Computed values

tetragonal Ca$_2$SnGe$_2$ [P4/mbm], face: (1 1 0), rich: Ca by r2SCAN => E$_{surf}$ of the most favourable (110) termination at the Ca-rich extreme 0.53 J/m^2